Simulation summary

(101)-oriented alpha-cristobalite SiO2 with 4.9 Q3 Si-OH surface sites per nm², band of the antisymmetric Hf-O stretch of OH bonded to Hf (one mode per cell) at the reacting site before the step Hf-O-H* + Ti(OMe)4 → Hf-O-Ti(OMe)3* + MeOH (earlier: HfCl4 binds at O-H and loses Cl as HCl, then H2O replaces the grafted group's Cl with OH, releasing HCl (three times)), 1.6 nm² cell by rev-vdW-DF2 (remark: such values missed their lab check in r2SCAN+rVV10; less sure, as it couples to atoms that were held) → harmonic wavenumber 534 cm-1
Ru(0001) (clean), band of the in-plane vibration of H bonded to three Ru (2 modes per cell) at the reacting site after the step Pt(MeCp)Me3 → C9H15Pt* + H* (Pt(MeCp)Me3 dissociates at a C-H bond of the ring's methyl), 1.0 nm² cell by r2SCAN+rVV10 (remark: such values missed their lab check in r2SCAN+rVV10; the product may have lower forms) → harmonic wavenumber (intensity-weighted mean) 727 cm-1, harmonic wavenumber with D in place of H 514 cm-1